DFT results

1. a-HfO2 with F coverage of 6.7 nm⁻², N atom (bonded to N and O) of intact adsorbed N2O, coverage 0.84 per nm²: r2SCAN on r2SCAN+rVV10 geometries (remark: one small patch, and a learned potential made the glass; the surface is metastable, as it has a lower form; less sure, as electrons probably drifted into a level that the hole pulls down) Q_Bader of N (final state, incl. core-hole charge) -0.33 e, Bader electrons gained by the adsorbate upon core-hole creation (overestimates the charge transfer) 0.33
2. AlN, Y–Ti complex (Y_Al–Ti_Al), charge +1: r2SCAN meta-GGA N Bader charge (one atom, 3.6 Å from the defect center) -2.28 e, Al Bader charge (one atom, 3.8 Å from the defect center) 2.40 e, q_Bader(Al) averaged over 2 atoms 4.1 Å from the defect center 2.40 e, N Bader charge (one atom, 4.3 Å from the defect center) -2.39 e, q_Bader(Al) averaged over 2 atoms 4.4 Å from the defect center 2.40 e
3. β-Si3N4(0001) with 6.0 Si-H and 6.0 NH per nm², surface N atom (bonded to 2 Si, and to O of the adsorbate; 0.3 Å above the adsorbate-free surface's top heavy atom) beside reacted O3 (split into OH (with H from the slab, on Si), O (on Si) and O (on N)), coverage 0.67 per nm²: r2SCAN on r2SCAN+rVV10 geometries (remark: other products may be lower) Bader effective charge of nitrogen in the ground state -0.91 e